Calculated properties

crystal & case & method & remark & result \\
\hline
formation of cyclo[C(CH$_{2}$CH$_{3}$)(SiCl)CHCHCHCH]* and Cl* from cyclo[C(CH$_{2}$CH$_{3}$)(SiCl$_{2}$)CHCHCHCH]* on the Si termination of IrSi(011) (lattice constants b < a < c) & - & harmonic transition-state theory on optB88-vdW//rev-vdW-DF2 & the same calculation in rev-vdW-DF2 missed its lab check on barriers & log10 k$_{fwd}$ (s⁻¹) at 200 °C 8.2; log10 k$_{fwd}$ (s⁻¹) at 300 °C 9.0; log10 k$_{fwd}$ (s⁻¹) at 400 °C 9.6; common logarithm of the rate constant of the back reaction in s⁻¹ per site, at 300 °C and unit coverages 8.3 \\
the reaction CH3OH* → CH2OH* + H* on Ir(211) & - & harmonic transition-state theory on r²SCAN+rVV10//rev-vdW-DF2 & the same calculation in rev-vdW-DF2 missed its lab check on barriers & log10 k$_{fwd}$ (s⁻¹) at 200 °C 9.4; log10 k$_{fwd}$ (s⁻¹) at 300 °C 9.9; log10 k$_{fwd}$ (s⁻¹) at 400 °C 10.3; common logarithm of the rate constant of the back reaction in s⁻¹ per site, at 300 °C and unit coverages 1.8; log10 of the fraction of gas-phase collisions with the surface that lead to reaction at 300 °C 0.0 \\
splitting of SiCl$_{2}$N(CH$_{3}$)$_{2}$* into N(CH$_{3}$)$_{2}$* and SiCl$_{2}$* on the Mo$_{3}$Si(110) surface with silicon as the outermost layer & - & harmonic transition-state theory on r²SCAN+rVV10//rev-vdW-DF2 & the same calculation in rev-vdW-DF2 missed its lab check on barriers & log10 k$_{fwd}$ (s⁻¹) at 200 °C 6.7; log10 k$_{fwd}$ (s⁻¹) at 300 °C 7.9; log10 k$_{fwd}$ (s⁻¹) at 400 °C 8.7; common logarithm of the rate constant of the back reaction in s⁻¹ per site, at 300 °C and unit coverages 10.8 \\
reaction Mo(CH2CHCH2)Cp(CO)* → MoCp(CO)* + CH2CHCH2* on Mo(111) & - & harmonic transition-state theory on rev-vdW-DF2 & this method missed its lab check on barriers; further bonds break past the saddle & log10 k$_{fwd}$ (s⁻¹) at 200 °C 9.9; log10 k$_{fwd}$ (s⁻¹) at 300 °C 10.6; log10 k$_{fwd}$ (s⁻¹) at 400 °C 11.1; common logarithm of the rate constant of the back reaction in s⁻¹ per site, at 300 °C and unit coverages 7.5 \\
elementary step Ti(N(CH₃)₂)2Cl₂* + AlCl₂* → Ti(N(CH₃)₂)2Cl* + AlCl₃* over the Al-terminated (110) surface of Al₃Ti & - & harmonic transition-state theory on optB88-vdW//rev-vdW-DF2 & the same calculation in rev-vdW-DF2 missed its lab check on barriers & log10 of the forward rate constant in site⁻¹ s⁻¹ at 200 °C and unit coverages 7.9; log10 of the forward rate constant in site⁻¹ s⁻¹ at 300 °C and unit coverages 8.7; log10 of the forward rate constant in site⁻¹ s⁻¹ at 400 °C and unit coverages 9.3; common logarithm of the rate constant of the back reaction in s⁻¹ per site, at 300 °C and unit coverages 6.7 \\
dissociation of SiClN(C(CH$_{3}$)(NCH(CH$_{3}$)$_{2}$))(CH(CH$_{3}$)$_{2}$)* into iPr-amd* and SiCl* on Ni-terminated δ-Ni$_{2}$Si(100) (b < a < c setting) & iPr-amd: N,N'-diisopropylacetamidinate & harmonic transition-state theory on optB88-vdW//rev-vdW-DF2 & the same calculation in rev-vdW-DF2 missed its lab check on barriers & log10 k$_{fwd}$ (s⁻¹) at 200 °C 5.9; log10 k$_{fwd}$ (s⁻¹) at 300 °C 7.1; log10 k$_{fwd}$ (s⁻¹) at 400 °C 7.9; common logarithm of the rate constant of the back reaction in s⁻¹ per site, at 300 °C and unit coverages 7.4 \\
the reaction CH2CHCCH2* → CH2CHCCH* + H* on Rh(211) & - & harmonic transition-state theory on r²SCAN+rVV10//rev-vdW-DF2 & the same calculation in rev-vdW-DF2 missed its lab check on barriers; the slab's lower magnetic state isn't used & log10 k$_{fwd}$ (s⁻¹) at 200 °C 11.4; log10 k$_{fwd}$ (s⁻¹) at 300 °C 11.7; log10 k$_{fwd}$ (s⁻¹) at 400 °C 11.9; common logarithm of the rate constant of the back reaction in s⁻¹ per site, at 300 °C and unit coverages 5.2 \\
Langmuir–Hinshelwood step AlH₃F* + RuF₄* → RuHF₄* + AlH₂F* on Ru(0001) & - & harmonic transition-state theory on rev-vdW-DF2 & this method missed its lab check on barriers; only an estimate, as no saddle converged & log10 of the forward rate constant in site⁻¹ s⁻¹ at 200 °C and unit coverages -5.6; log10 of the forward rate constant in site⁻¹ s⁻¹ at 300 °C and unit coverages -2.5; log10 of the forward rate constant in site⁻¹ s⁻¹ at 400 °C and unit coverages -0.4; common logarithm of the rate constant of the back reaction in s⁻¹ per site, at 300 °C and unit coverages 0.9 \\
surface decomposition of CHCCHC* to CHCCC* + H* on the Al termination of θ-CuAl$_{2}$(001) & - & harmonic transition-state theory on rev-vdW-DF2 & this method missed its lab check on barriers; the surface itself rearranges & log10 k$_{fwd}$ (s⁻¹) at 200 °C 2.5; log10 k$_{fwd}$ (s⁻¹) at 300 °C 4.4; log10 k$_{fwd}$ (s⁻¹) at 400 °C 5.8 \\
splitting of SiH$_{3}$SiH$_{2}$* into SiH$_{3}$* and SiH$_{2}$* on the NiSi$_{2}$(111) surface with silicon as the outermost layer & - & harmonic transition-state theory on RPBE//rev-vdW-DF2 & - & log10 k$_{fwd}$ (s⁻¹) at 200 °C 3.5; log10 k$_{fwd}$ (s⁻¹) at 300 °C 4.9; log10 k$_{fwd}$ (s⁻¹) at 400 °C 6.0; common logarithm of the rate constant of the back reaction in s⁻¹ per site, at 300 °C and unit coverages 4.4 \\
surface step AlH(N(CH$_{3}$)$_{2}$)* → AlH* + N(CH$_{3}$)$_{2}$* on the Al/Ir-terminated IrAl(110) surface & - & harmonic transition-state theory on rev-vdW-DF2 & this method missed its lab check on barriers; a bond is so stretched that an adsorbate may be little more than its pieces; the barrier may be far too high, as the path may not begin at the reactant's lowest pose & log10 k$_{fwd}$ (s⁻¹) at 200 °C -0.8; log10 k$_{fwd}$ (s⁻¹) at 300 °C 1.3; log10 k$_{fwd}$ (s⁻¹) at 400 °C 2.7 \\
dissociation of adsorbed CH$_{3}$NHC into adsorbed CH$_{3}$NC and H on the Al/Co-terminated CoAl(110) surface & - & harmonic transition-state theory on rev-vdW-DF2 & this method missed its lab check on barriers & log10 k$_{fwd}$ (s⁻¹) at 200 °C 0.2; log10 k$_{fwd}$ (s⁻¹) at 300 °C 2.4; log10 k$_{fwd}$ (s⁻¹) at 400 °C 4.0; common logarithm of the rate constant of the back reaction in s⁻¹ per site, at 300 °C and unit coverages -0.1 \\
the reaction cyclo[CCCH2CCHCHCHCH]* → CH2CCHCHCHCHCC* on Si-terminated PtSi(011) (axes b < a < c) & - & harmonic transition-state theory on r²SCAN+rVV10//rev-vdW-DF2 & the same calculation in rev-vdW-DF2 missed its lab check on barriers & log10 k$_{fwd}$ (s⁻¹) at 200 °C 8.5; log10 k$_{fwd}$ (s⁻¹) at 300 °C 9.5; log10 k$_{fwd}$ (s⁻¹) at 400 °C 10.3; log10(k_−1/s⁻¹), reverse step, T = 300 °C 3.6 \\
reaction Al(Cp)* → Al* + (Cp)* on Al/Rh-terminated RhAl(110) & - & harmonic transition-state theory on r²SCAN+rVV10//rev-vdW-DF2 & the same calculation in rev-vdW-DF2 missed its lab check on barriers; DFT didn't follow the whole path & log10 k$_{fwd}$ (s⁻¹) at 200 °C 0.9; log10 k$_{fwd}$ (s⁻¹) at 300 °C 2.8; log10 k$_{fwd}$ (s⁻¹) at 400 °C 4.2; common logarithm of the rate constant of the back reaction in s⁻¹ per site, at 300 °C and unit coverages 10.0; log10 of the fraction of gas-phase collisions with the surface that lead to reaction at 300 °C 0.0 \\
SiIOH* dissociation to OH* + SiI* over the Ru/Si-terminated CsCl-type RuSi(110) slab & - & harmonic transition-state theory on RPBE//rev-vdW-DF2 & the saddle has no imaginary mode on a rigid slab & log10 k$_{fwd}$ (s⁻¹) at 200 °C 1.7; log10 k$_{fwd}$ (s⁻¹) at 300 °C 3.5; log10 k$_{fwd}$ (s⁻¹) at 400 °C 4.7; common logarithm of the rate constant of the back reaction in s⁻¹ per site, at 300 °C and unit coverages 8.7 \\
TaNI$_{3}$_ad + H_ad → TaNI$_{2}$_ad + HI_ad on TaN(10-11) (ε phase, N-terminated) & - & harmonic transition-state theory on optB88-vdW//rev-vdW-DF2 & the same calculation in rev-vdW-DF2 missed its lab check on barriers; the barrier may be too low, as DFT didn't follow the whole path; the saddle is mainly another motion than the bond's breaking & log10 of the forward rate constant in site⁻¹ s⁻¹ at 200 °C and unit coverages -12.9; log10 of the forward rate constant in site⁻¹ s⁻¹ at 300 °C and unit coverages -8.2; log10 of the forward rate constant in site⁻¹ s⁻¹ at 400 °C and unit coverages -4.9; common logarithm of the rate constant of the back reaction in s⁻¹ per site, at 300 °C and unit coverages 6.2 \\
SiHF$_{2}$(ads) → SiF$_{2}$(ads) + H(ads) on Si-terminated tetragonal WSi$_{2}$(112) & - & harmonic transition-state theory on rev-vdW-DF2 & this method missed its lab check on barriers & log10 k$_{fwd}$ (s⁻¹) at 200 °C 6.1; log10 k$_{fwd}$ (s⁻¹) at 300 °C 7.1; log10 k$_{fwd}$ (s⁻¹) at 400 °C 7.9; common logarithm of the rate constant of the back reaction in s⁻¹ per site, at 300 °C and unit coverages 5.3 \\
MoOBr$_{2}$(ads) → MoOBr(ads) + Br(ads) on Si-terminated tetragonal MoSi$_{2}$(112) & - & harmonic transition-state theory on optB88-vdW//rev-vdW-DF2 & the same calculation in rev-vdW-DF2 missed its lab check on barriers; no saddle, as the path falls straight to the products & log10 k$_{fwd}$ (s⁻¹) at 200 °C 13.0; log10 k$_{fwd}$ (s⁻¹) at 300 °C 13.1; log10 k$_{fwd}$ (s⁻¹) at 400 °C 13.0; common logarithm of the rate constant of the back reaction in s⁻¹ per site, at 300 °C and unit coverages 7.2 \\
dissociation of adsorbed SiCl$_{3}$CH$_{3}$ into adsorbed SiCl$_{2}$CH$_{3}$ and Cl on the Co/Si-terminated CoSi(100) surface & - & harmonic transition-state theory on optB88-vdW//rev-vdW-DF2 & the same calculation in rev-vdW-DF2 missed its lab check on barriers; an adsorbed state has a lower form, perhaps behind a barrier; DFT didn't follow the whole path & log10 k$_{fwd}$ (s⁻¹) at 200 °C 8.7; log10 k$_{fwd}$ (s⁻¹) at 300 °C 9.4; log10 k$_{fwd}$ (s⁻¹) at 400 °C 9.8 \\
SiH$_{3}$I* → SiH$_{3}$* + I* on C49 TiSi$_{2}$(021) (Si-terminated, a < c < b setting) & - & harmonic transition-state theory on optB88-vdW//rev-vdW-DF2 & the same calculation in rev-vdW-DF2 missed its lab check on barriers; it probably has a faster way to split; the saddle is mainly another motion than the bond's breaking; further bonds break past the saddle & log10 k$_{fwd}$ (s⁻¹) at 200 °C 12.1; log10 k$_{fwd}$ (s⁻¹) at 300 °C 12.1; log10 k$_{fwd}$ (s⁻¹) at 400 °C 12.1; common logarithm of the rate constant of the back reaction in s⁻¹ per site, at 300 °C and unit coverages -1.0; log10 of the fraction of gas-phase collisions with the surface that lead to reaction at 300 °C -1.2 \\
dissociation of adsorbed Al(CH$_{3}$)ClI into adsorbed Al(CH$_{3}$)I and Cl on the Al/Sc-terminated Al$_{3}$Sc(111) surface & - & harmonic transition-state theory on r²SCAN+rVV10//rev-vdW-DF2 & the same calculation in rev-vdW-DF2 missed its lab check on barriers & log10 k$_{fwd}$ (s⁻¹) at 200 °C 8.4; log10 k$_{fwd}$ (s⁻¹) at 300 °C 9.1; log10 k$_{fwd}$ (s⁻¹) at 400 °C 9.6; common logarithm of the rate constant of the back reaction in s⁻¹ per site, at 300 °C and unit coverages 8.9; log10 of the fraction of gas-phase collisions with the surface that lead to reaction at 300 °C 0.0 \\
decomposition of surface-bound CHCHC(CHC)CHCH to surface-bound CHCHC(CHC)CHC and hydrogen adatom on Co(0001) & - & harmonic transition-state theory on rev-vdW-DF2 & this method missed its lab check on barriers & log10 k$_{fwd}$ (s⁻¹) at 200 °C 9.1; log10 k$_{fwd}$ (s⁻¹) at 300 °C 9.8; log10 k$_{fwd}$ (s⁻¹) at 400 °C 10.4; common logarithm of the rate constant of the back reaction in s⁻¹ per site, at 300 °C and unit coverages 9.0 \\
CH$_{3}$NCH* → CH$_{3}$* + HCN* on Si/Ti-terminated Ti$_{5}$Si$_{3}$(0001) & - & harmonic transition-state theory on rev-vdW-DF2 & this method missed its lab check on barriers; the program warned about an electronic state & log10 k$_{fwd}$ (s⁻¹) at 200 °C 3.2; log10 k$_{fwd}$ (s⁻¹) at 300 °C 5.1; log10 k$_{fwd}$ (s⁻¹) at 400 °C 6.5; common logarithm of the rate constant of the back reaction in s⁻¹ per site, at 300 °C and unit coverages -11.1 \\
surface reaction SiCl$_{3}$N(C(CH$_{3}$)(NCH$_{3}$))(CH$_{3}$)(ads) → Me-amd(ads) + SiCl$_{3}$(ads) on CoSi$_{2}$(111) (Si termination) & Me-amd: N,N'-dimethylacetamidinate & harmonic transition-state theory on r²SCAN+rVV10//rev-vdW-DF2 & the same calculation in rev-vdW-DF2 missed its lab check on barriers; a lower, chelated state may have been missed; only an estimate, as no saddle converged & log10 k$_{fwd}$ (s⁻¹) at 200 °C 4.9; log10 k$_{fwd}$ (s⁻¹) at 300 °C 6.7; log10 k$_{fwd}$ (s⁻¹) at 400 °C 8.0 \\